Computed values

According to transition-state theory on optB88-vdW//r2SCAN+rVV10, the reaction O-[C3H9Si]* + Ru(EtCp)2 → O-Ru(EtCp)* + [C3H9Si]EtCp (Ru(EtCp)2 = bis(ethylcyclopentadienyl)ruthenium) at a full inhibitor layer of (dimethylamino)trimethylsilane (bound by SiMe3(NMe2) + H* → SiC3H9* + C2H7N; 2.0 per nm²), less one molecule per cell, on β-Si3N4(0001) slab carrying 6.0 OH and 6.0 NH surface groups per nm² (1.50 nm² slab cell, gas phase at 10 Pa) (remark: not checked against measurements; from a constrained structure, not a true saddle; the slab has a lower form; with estimated vibrations) has a log10[k(250 °C)/s⁻¹] for the adsorbed precursor state reacting of -42.5.
According to transition-state theory on ωB97M-V//r2SCAN+rVV10, the reaction O-H* + AlMe2(OiPr) → O-AlMe2* + iPrOH (AlMe2(OiPr) = isopropoxodimethylaluminium) at a full inhibitor layer of acetic acid (bound by AcOH + OH* → C2H3O2* + H2O; 5.4 per nm²), less one molecule per cell, on amorphous Al2O3 surface bearing 7.2 OH groups per nm² (1.11 nm² slab cell, gas phase at 10 Pa) (remark: not checked against measurements; one patch of a glass that a learned potential made; the reference layer relaxed to a lower form; the slab has a lower form; with estimated vibrations) has a log10[k(250 °C)/s⁻¹] for the adsorbed precursor state reacting of -3.2.
According to transition-state theory on optB88-vdW//r2SCAN+rVV10, the reaction [C4H9S]* + Ru(dmbd)(CO)3 → [C4H9S]Ru(dmbd)(CO)2* + CO (Ru(dmbd)(CO)3 = tricarbonyl(2,3-dimethylbutadiene)ruthenium) at a full inhibitor layer of butanethiol (bound by BuSH → C4H9S* + ½ H2; 5.7 per nm²) on Ru (0001), bare (1.57 nm² slab cell, gas phase at 10 Pa) (remark: not checked against measurements; from a constrained structure, not a true saddle; with estimated vibrations) has a log10[k(250 °C)/s⁻¹] for the adsorbed precursor state reacting of -50.9.
At the transition-state theory on optB88-vdW//r2SCAN+rVV10 level, the reaction aniline → NHPh* + H* (by N-H scission, opening one of the surface's Si-O bonds) on α-cristobalite SiO2(101) with 4.9 Si-H per nm² (1.63 nm² cell, gas at 10 Pa) (remark: r2SCAN+rVV10 missed its lab check on sticking probabilities; with estimated vibrations) shows a log10[k(250 °C)/s⁻¹] for the adsorbed precursor state reacting of -6.4.
At the transition-state theory on optB88-vdW//r2SCAN+rVV10 level, the reaction SiMe3(NEt2) → SiMe3* + NEt2* (SiMe3(NEt2) = (diethylamino)trimethylsilane) on amorphous HfO2 surface bearing 6.7 OH groups per nm² (1.19 nm² slab cell, gas phase at 10 Pa) (remark: r2SCAN+rVV10 missed its lab check on sticking probabilities; one patch of a glass that a learned potential made; with estimated vibrations) shows a log10[k(250 °C)/s⁻¹] for the adsorbed precursor state reacting of -5.7.
According to transition-state theory on rev-vdW-DF2//r2SCAN+rVV10, the reaction Ru(EtCp)2 → Ru(EtCp)* + EtCp* (Ru(EtCp)2 = bis(ethylcyclopentadienyl)ruthenium) at a full inhibitor layer of aniline (bound by aniline → C6H6N* + ½ H2; 2.0 per nm²), less one molecule per cell, on Co (0001), bare (1.47 nm² slab cell, gas phase at 10 Pa) (remark: not checked against measurements; from a constrained structure, not a true saddle; the top may be a constrained point on the way into the layer; with estimated vibrations) has a log10[k(250 °C)/s⁻¹] for the adsorbed precursor state reacting of 9.2.
At the transition-state theory on rev-vdW-DF2//r2SCAN+rVV10 level, the reaction Hf(NMe2)4 → Hf(NMe2)3* + NMe2* (Hf(NMe2)4 = tetrakis(dimethylamido)hafnium) at a full inhibitor layer of butanal (bound by butanal → C4H7O* + ½ H2; 5.9 per nm²) on bare Mo(110) (1.54 nm² cell, gas at 10 Pa) (remark: not checked against measurements; from a constrained structure, not a true saddle; with estimated vibrations) shows a log10[k(250 °C)/s⁻¹] for the adsorbed precursor state reacting of -48.0.
At the transition-state theory on rev-vdW-DF2//r2SCAN+rVV10 level, the reaction Hf(NMe2)4 → C8H23HfN4* + H* (by C-H scission; Hf(NMe2)4 = tetrakis(dimethylamido)hafnium) at a full inhibitor layer of pyrrole (bound by pyrrole → C4H4N* + ½ H2; 4.7 per nm²) on W (110), bare (1.48 nm² slab cell, gas phase at 10 Pa) (remark: not checked against measurements; an unconfirmed saddle; with estimated vibrations) shows a log10[k(250 °C)/s⁻¹] for the adsorbed precursor state reacting of -9.1.